(0001) surface of β-Si3N4 bearing 6.0 NH2 and 6.0 NH per square nanometer, band of the scissor of NH2 bonded to two Si (one mode per cell) at the reacting site after the step N-H* + MoF6 → N-MoF5* + HF, cell area 1.5 nm²
functional: GGA-PBEsol
remark: such values missed their lab check in r2SCAN+rVV10; the product may have lower forms
harmonic wavenumber: 1530 cm⁻¹